At the r2SCAN level, BeInAlS4 in I-4 shows an EFG tensor eigenvalue V_zz for Be of -0.016 ×10²¹ V/m², an EFG asymmetry parameter η at the Be site of 0.00, a modulus of the beryllium nuclear quadrupole coupling e²Qq/h of 0.020 MHz, a highest-frequency Be NQR line of 0.010 MHz, an EFG tensor eigenvalue V_zz for In of 3.76 ×10²¹ V/m² and an EFG asymmetry parameter η at the In site of 0.00. According to r²SCAN+U+rVV10, Cr1 Cs2 I6 Li1 in P-3m1 has an EFG tensor eigenvalue V_zz for I of 37.8 ×10²¹ V/m², an EFG asymmetry parameter η at the I site of 0.18, a modulus of the iodine nuclear quadrupole coupling e²Qq/h of 629 MHz and a highest-frequency I NQR line of 188 MHz. At the r²SCAN+rVV10 level, Cs1 Hg1 K1 S2 in Cmme shows an EFG tensor eigenvalue V_zz for Cs of 3.32 ×10²¹ V/m², an EFG asymmetry parameter η at the Cs site of 0.37, a modulus of the cesium nuclear quadrupole coupling e²Qq/h of 0.275 MHz, a highest-frequency Cs NQR line of 0.058 MHz, an EFG tensor eigenvalue V_zz for K of 1.49 ×10²¹ V/m² and an EFG asymmetry parameter η at the K site of 0.05. According to r²SCAN+rVV10, Bi5 Ca2 La1 in I4/mmm has an EFG tensor eigenvalue V_zz for Ca of 0.89 ×10²¹ V/m², an EFG asymmetry parameter η at the Ca site of 0.74, a modulus of the calcium nuclear quadrupole coupling e²Qq/h of 0.877 MHz, a highest-frequency Ca NQR line of 0.177 MHz, an EFG tensor eigenvalue V_zz for La of -1.51 ×10²¹ V/m² and an EFG asymmetry parameter η at the La site of 0.00. At the r²SCAN+rVV10 level, Bi3 Nd5 in P63/mcm shows an EFG tensor eigenvalue V_zz for Bi of 15.4 ×10²¹ V/m², an EFG asymmetry parameter η at the Bi site of 0.61, a modulus of the bismuth nuclear quadrupole coupling e²Qq/h of 157 MHz and a highest-frequency Bi NQR line of 25.3 MHz. At the r²SCAN+rVV10 level, Ba1 Cs1 P3 in C2/m shows an EFG tensor eigenvalue V_zz for Cs of -5.99 ×10²¹ V/m², an EFG asymmetry parameter η at the Cs site of 0.78, a modulus of the cesium nuclear quadrupole coupling e²Qq/h of 0.497 MHz, a highest-frequency Cs NQR line of 0.100 MHz, an EFG tensor eigenvalue V_zz for Ba of 7.44 ×10²¹ V/m² and an EFG asymmetry parameter η at the Ba site of 0.12. At the r²SCAN+rVV10 level, C30H30CoN4O10 in P-1 shows an EFG tensor eigenvalue V_zz for Co of 9.85 ×10²¹ V/m², an EFG asymmetry parameter η at the Co site of 0.59, a modulus of the cobalt nuclear quadrupole coupling e²Qq/h of 100 MHz and a highest-frequency Co NQR line of 20.6 MHz. According to r²SCAN+rVV10, Gd6BCl12 in R-3 has an EFG tensor eigenvalue V_zz for Gd of -6.73 ×10²¹ V/m², an EFG asymmetry parameter η at the Gd site of 0.69, a modulus of the gadolinium nuclear quadrupole coupling e²Qq/h of 207 MHz, a highest-frequency Gd NQR line of 111 MHz, an EFG tensor eigenvalue V_zz for B of -0.023 ×10²¹ V/m² and an EFG asymmetry parameter η at the B site of 0.00. At the r2SCAN level, Zr2Cr2Ge2C in C2/m shows an EFG tensor eigenvalue V_zz for Zr of 3.57 ×10²¹ V/m², an EFG asymmetry parameter η at the Zr site of 0.92, a modulus of the zirconium nuclear quadrupole coupling e²Qq/h of 15.2 MHz, a highest-frequency Zr NQR line of 4.07 MHz, an EFG tensor eigenvalue V_zz for Cr of 4.32 ×10²¹ V/m² and an EFG asymmetry parameter η at the Cr site of 0.86. According to r²SCAN+rVV10, Sb3 Te1 in Cmcm has an EFG tensor eigenvalue V_zz for Te of 13.5 ×10²¹ V/m² and an EFG asymmetry parameter η at the Te site of 0.08. At the r²SCAN+U+rVV10 level, Cl9 Cs3 W2 in P63/mmc shows an EFG tensor eigenvalue V_zz for W of -1.04 ×10²¹ V/m² and an EFG asymmetry parameter η at the W site of 0.05. At the r2SCAN level, Ag2 Al1 Sc8 in C2/m shows an EFG tensor eigenvalue V_zz for Ag of 1.50 ×10²¹ V/m², an EFG asymmetry parameter η at the Ag site of 0.22, an EFG tensor eigenvalue V_zz for Al of -0.89 ×10²¹ V/m², an EFG asymmetry parameter η at the Al site of 0.14, a modulus of the aluminum nuclear quadrupole coupling e²Qq/h of 3.16 MHz and a highest-frequency Al NQR line of 0.945 MHz.